Computed values

Task: estimate the r²SCAN+D3(BJ)-ATM result for a Si dopant on an Al site (site 4 of 4) in Ga4Al4P7As (R3m, No. 160) (1 of 12 replaced) (remark: doubtful).
Answer: total spin moment per cell 0.125 μ_B and maximum local spin moment 0.017 μ_B